Computed values

orthorhombic MgSiN2 (Pna21)
functional: PET-OMAD-S (machine-learned potential)
volume: 11 Å^3/atom